Computed values

## SrAl₃Ge₃ (R3̄)
r2SCAN results
theoretical band gap: 0.00 eV

## La₂Mn₃FeSi₄ (P4̄m2)
r2SCAN results
plasma frequency: 1.59 eV
rms Fermi velocity: 2.59 ×10⁵ m/s
resistivity times mean free path: 54.4 ×10⁻¹⁶ Ω m²
lowest plasma frequency: 1.44 eV
highest plasma frequency: 1.65 eV
resistivity times mean free path along best axis: 51.3 ×10⁻¹⁶ Ω m²